Computed values

## Al4As5In2P (P3m1)
PET-OMat-S (machine-learned potential) results
polycrystalline shear modulus in the Voigt-Reuss-Hill approximation: 15.80 GPa
E_Hill: 44.13 GPa
elastic stiffness constant C11: 98.29 GPa
elastic stiffness constant C12: 55.03 GPa
elastic stiffness constant C13: 55.91 GPa
elastic stiffness constant C33: 112.4 GPa